Simulation summary

Within DFT-r2SCAN, hafnium nitride (#225) (under [111] uniaxial tensile stress) is found to have a bond distance r_Hf–N (bond with the largest elongation, ε_tensile = 12.5%) of 2.316 Å, a bond distance r_Hf–N (bond with the largest elongation, ε_tensile = 15%) of 2.332 Å and a bond distance r_Hf–N (bond with the largest elongation, ε_tensile = 17.5%) of 2.349 Å.